First-principles data

Crystal  Space group  Method  Remark  V/N [Å³ per atom]
CsErSe4  P4/nbm  MACE-MPA-0 (machine-learned potential)  not the ground state  29.6
intermetallic Fe₃CoPdNi  Cm  GGA-PBEsol  -  11.6
intermetallic Ir₂Co₃  Immm  PET-OMat-S (machine-learned potential)  -  12.5
In₂Ga₄P₃As₃  P1  PET-OMat-S (machine-learned potential)  -  24.1